Calculated properties

- Zn4Zr9O3 (space group P63/mmc): r2SCAN meta-GGA average net Bader charge per Zr atom 0.84 e, average net Bader charge per Zn atom -0.78 e, average net Bader charge per O atom -1.49 e